Calculated properties

[a mean-field microkinetic model on r2SCAN+rVV10//rev-vdW-DF2 (worse than guessing on published processes)] thermal ALD of Cu on Cu(111) from Cu(acac)2, then O2, then NH3, doses: 10 Pa for 2 s then 100 Pa for 10 s then 100 Pa for 10 s, with 5 s purges, acac: acetylacetonate (remark: this model missed its lab check; the precursor already loosens a ligand as it lands; the model has no sink for the precursor's carbon, so any that stays limits growth; saturation is unsure, as dense layers rebuild the surface; self-limited growth, with solid C favoured): net growth per cycle of copper at a deposition temperature of 300 °C = 2.6 atoms/nm²